First-principles data

## KTlSe3 in Cmc21
DFT (LDA) results
remark: doubtful: the gap is so narrow that the bands may be inverted
CBM effective mass: 0.24 mₑ

## AlLuO7Si2 in C2, no. 5
DFT-PBEsol results
one-third of the trace of the high-frequency dielectric tensor: 3.306
static refractive index n(0) averaged over directions: 1.818

## Cd7S3Te4 in Imm2
BLYP results
remark: doubtful: the gap is so narrow that the bands may be inverted
CBM effective mass: 0.06 mₑ

## AlPSeZn in R3m, no. 160, biaxial ε∥ = +0.8%, (0001) plane
DFT-HSE06 results
computed minimum direct band gap: 3.072 eV